Simulation summary

RPBE-D3//r²SCAN+rVV10 run on hexafluoroacetylacetone (enol) adsorbed on bare anatase TiO2(101), coverage 0.86 per nm², reacted: split into C5HO2F6 (on Ti) and H (on O), 1 O-H bond opened (remark: not checked against measurements; other products may be lower) finished: reactive adsorption energy E_ads vs. gas-phase adsorbate (more negative = stronger binding) = -0.96 eV
ωB97M-V//r²SCAN+rVV10 run on WOCl4 adsorbed on bare Ge(100), with buckled dimers (p(2×2)), coverage 0.78 per nm², reacted: split into WOCl3 (on Ge) and Cl (on Ge), 1 W-Cl bond opened (remark: the same calculation in r2SCAN+rVV10 missed its lab check; other products may be lower) finished: reactive adsorption energy E_ads vs. gas-phase adsorbate (more negative = stronger binding) = -3.03 eV
ωB97M-V//r²SCAN+rVV10 run on HfI₄ adsorption complex on an amorphous SiO₂ surface carrying Si-CH₃ groups (4.1 groups/nm²), coverage 0.69 per nm², reacted: split into HfI3 (on O) and I (on Si), 1 Hf-I bond opened (remark: not checked against measurements; one small patch, and a learned potential made the glass; other products may be lower) finished: reactive adsorption energy E_ads vs. gas-phase adsorbate (more negative = stronger binding) = -1.35 eV
HSE06-D3//r²SCAN+rVV10 run on F₂ on fluorinated m-HfO₂(001) (7.6 bridging F/nm²), coverage 0.95 per nm², reacted: split into 2 × F (on Hf), 1 F-F bond opened (remark: not checked against measurements; one of several forms of this termination; the surface is metastable, as it has a lower form; other products may be lower) finished: reactive adsorption energy E_ads vs. gas-phase adsorbate (more negative = stronger binding) = -3.11 eV
ωB97M-V//r²SCAN+rVV10 run on 3-hexyne adsorbed on Si(100)-(2×1), with one H on each dimer atom, coverage 0.85 per nm², reacted: 2 of its C on 1 Si, inserted into a surface bond, and in the surface 1 Si-Si bond opened (remark: not checked against measurements; other products may be lower) finished: reactive adsorption energy E_ads vs. gas-phase adsorbate (more negative = stronger binding) = -1.94 eV
RPBE-D3//r²SCAN+rVV10 run on H2O2 adsorbed on bare InP(110), coverage 0.68 per nm², reacted: split into O (on P) and OH2 (on In), 1 O-O and 1 O-H bonds opened and 1 O-H bond formed (remark: the same calculation in r2SCAN+rVV10 missed its lab check; other products may be lower) finished: reactive adsorption energy E_ads vs. gas-phase adsorbate (more negative = stronger binding) = -3.87 eV
r²SCAN+rVV10 run on AlMe3 adsorbed on Ru(0001), with a quarter layer of O in hcp hollows (2×2), coverage 0.99 per nm², reacted: split into AlC2H6 (on O and Ru) and CH3 (on Ru), 1 Al-C bond opened (remark: not checked against measurements; counts from the monomer, though the vapour can be largely dimers; other products may be lower) finished: reactive adsorption energy E_ads vs. gas-phase adsorbate (more negative = stronger binding) = -2.34 eV
r²SCAN+rVV10 run on MeCHO adsorbed on amorphous Si2N2O with 1.7 NH2, 3.4 OH and 3.4 NH per nm², coverage 0.85 per nm², reacted: C2H6NO (with NH2 from the surface, on Si) (remark: not checked against measurements; one small patch, and a learned potential made the glass; the surface is metastable, as it has a lower form; other products may be lower) finished: reactive adsorption energy E_ads vs. gas-phase adsorbate (more negative = stronger binding) = -1.35 eV